According to r²SCAN+U, InU3O10 (P-1) has a C11 of 160 GPa, a C12 of 107 GPa, a C13 of 89.5 GPa, a C22 of 202 GPa, a C23 of 105 GPa and a C33 of 201 GPa.

According to DFT-r2SCAN, intermetallic Li2AgAl (F-43m) has a C11 of 72.2 GPa, a C12 of 44.6 GPa and a C44 of 51.0 GPa.

According to DFT-r2SCAN, intermetallic Sc3CoPt2 (Cmmm) has a C44 of 63.3 GPa, a C55 of 63.6 GPa and a C66 of 46.9 GPa.

At the DFT-r2SCAN level, intermetallic Ti3Nb2Zn3 (Immm) shows a C11 of 159 GPa, a C12 of 138 GPa, a C13 of 87.2 GPa, a C22 of 153 GPa, a C23 of 109 GPa and a C33 of 174 GPa.

According to DFT-r2SCAN, Y5SnSi2 (I4/mcm) has a C11 of 125 GPa, a C12 of 19.3 GPa, a C13 of 49.5 GPa, a C33 of 100 GPa, a C44 of 50.1 GPa and a C66 of 39.1 GPa.

According to DFT-r2SCAN, SrGaP (Pnma) has a C11 of 87.3 GPa, a C12 of 24.9 GPa, a C13 of 31.3 GPa, a C22 of 97.8 GPa, a C23 of 33.6 GPa and a C33 of 93.5 GPa.

According to DFT-r2SCAN, intermetallic La2PtAuZn4 (Amm2) has a C11 of 91.9 GPa, a C12 of 83.2 GPa, a C13 of 53.4 GPa, a C22 of 141 GPa, a C23 of 65.2 GPa and a C33 of 153 GPa.

At the DFT-r2SCAN level, intermetallic ScMg2Al (Pmmm) shows a C44 of 46.9 GPa, a C55 of 65.8 GPa and a C66 of 69.2 GPa.

According to DFT-r2SCAN, antiperovskite Y3TlC (Pm-3m) has a C11 of 185 GPa, a C12 of 32.1 GPa and a C44 of 66.8 GPa.

At the DFT-r2SCAN level, MnFeB3 (manganese iron boride) (Cmcm) shows a C11 of 337 GPa, a C12 of 117 GPa, a C13 of 108 GPa, a C22 of 499 GPa, a C23 of 120 GPa and a C33 of 521 GPa.

According to r²SCAN+rVV10, AlBS3 (Cmc21) has a C11 of 201 GPa, a C12 of 14.8 GPa, a C13 of 28.0 GPa, a C22 of 45.2 GPa, a C23 of 8.8 GPa and a C33 of 226 GPa.

According to DFT-r2SCAN, Li2B2Se5 (C2/c) has a C44 of 40.3 GPa, a C55 of 30.8 GPa, a C66 of 39.5 GPa, a C15 of -4.7 GPa, a C25 of 9.3 GPa and a C35 of 13.0 GPa.

At the DFT-r2SCAN level, intermetallic Mg2RhIn2 (Ibam) (remark: elastically unstable) shows a C11 of 69.2 GPa, a C12 of 51.5 GPa, a C13 of 33.8 GPa, a C22 of 103 GPa, a C23 of 40.7 GPa and a C33 of 77.4 GPa.

At the r²SCAN+rVV10 level, C12H14Cl4CuF2N2 (P21/c) shows a C44 of 9.4 GPa, a C55 of 7.2 GPa, a C66 of 6.7 GPa, a C15 of 3.7 GPa, a C25 of 1.2 GPa and a C35 of 1.6 GPa.

At the r²SCAN+rVV10 level, Ba8Bi5S (I-4) shows a C16 of -4.2 GPa.

At the DFT-r2SCAN level, Zr3CS3 (P21/m) shows a C46 of -4.4 GPa.